DFT results

HISS run on interstitial O atom close to the interface between Al2O3 and 4H-SiC(0001), 4.6 Å into the amorphous Al2O3 from interface 2, the C face, (000-1), of 4H-SiC against Al2O3, bonded to 3 Al at charge -2 (remark: one site in one model; shallow levels aren't counted) finished: stable charge across the gap of 4H-SiC = -2 e